Computed values

Task: estimate the r²SCAN+rVV10 result for Y2O3–SiO2 glass (55 mol% Y2O3, 45 mol% SiO2) (remark: a learned potential made the glass).
Answer: constant-volume specific heat (harmonic approximation, 100 K) 0.206 J/(g K), constant-volume specific heat (harmonic approximation, 150 K) 0.312 J/(g K), constant-volume specific heat (harmonic approximation, 200 K) 0.392 J/(g K), constant-volume specific heat (harmonic approximation, 250 K) 0.451 J/(g K), constant-volume specific heat (harmonic approximation, 300 K) 0.496 J/(g K) and constant-volume specific heat (harmonic approximation, 400 K) 0.555 J/(g K)

Task: estimate the r²SCAN+rVV10 result for Ge40Se28S32 glass (at.%) (remark: a learned potential made the glass).
Answer: constant-volume specific heat (harmonic approximation, 500 K) 0.394 J/(g K) and constant-volume specific heat (harmonic approximation, 600 K) 0.397 J/(g K)

Task: estimate the r2SCAN meta-GGA result for amorphous Ti56Ni32Fe12 (remark: a learned potential made the glass).
Answer: constant-volume specific heat (harmonic approximation, 500 K) 0.465 J/(g K) and constant-volume specific heat (harmonic approximation, 600 K) 0.468 J/(g K)

Task: estimate the r²SCAN+rVV10 result for amorphous Ta71Si24Al5 oxide (remark: a learned potential made the glass).
Answer: constant-volume specific heat (harmonic approximation, 100 K) 0.140 J/(g K), constant-volume specific heat (harmonic approximation, 150 K) 0.207 J/(g K), constant-volume specific heat (harmonic approximation, 200 K) 0.260 J/(g K), constant-volume specific heat (harmonic approximation, 250 K) 0.302 J/(g K), constant-volume specific heat (harmonic approximation, 300 K) 0.335 J/(g K) and constant-volume specific heat (harmonic approximation, 400 K) 0.380 J/(g K)

Task: estimate the r²SCAN+rVV10 result for Hf0.67La0.33ON0.56 glass (remark: a learned potential made the glass).
Answer: constant-volume specific heat (harmonic approximation, 500 K) 0.306 J/(g K) and constant-volume specific heat (harmonic approximation, 600 K) 0.314 J/(g K)

Q: What does r²SCAN+rVV10 give for Ge32Se44S24 glass (at.%) (remark: a learned potential made the glass)?
A: The constant-volume specific heat (harmonic approximation, 500 K) is 0.368 J/(g K) and the constant-volume specific heat (harmonic approximation, 600 K) is 0.371 J/(g K).

Task: estimate the r²SCAN+rVV10 result for Sn9Sb16Se75 glass (at.%) (remark: a learned potential made the glass).
Answer: constant-volume specific heat (harmonic approximation, 100 K) 0.209 J/(g K), constant-volume specific heat (harmonic approximation, 150 K) 0.241 J/(g K), constant-volume specific heat (harmonic approximation, 200 K) 0.256 J/(g K), constant-volume specific heat (harmonic approximation, 250 K) 0.264 J/(g K), constant-volume specific heat (harmonic approximation, 300 K) 0.268 J/(g K) and constant-volume specific heat (harmonic approximation, 400 K) 0.273 J/(g K)

Q: What does r²SCAN+rVV10 give for amorphous In86Zn14 oxide (remark: a learned potential made the glass)?
A: The constant-volume specific heat (harmonic approximation, 100 K) is 0.173 J/(g K), the constant-volume specific heat (harmonic approximation, 150 K) is 0.248 J/(g K), the constant-volume specific heat (harmonic approximation, 200 K) is 0.304 J/(g K), the constant-volume specific heat (harmonic approximation, 250 K) is 0.344 J/(g K), the constant-volume specific heat (harmonic approximation, 300 K) is 0.372 J/(g K) and the constant-volume specific heat (harmonic approximation, 400 K) is 0.406 J/(g K).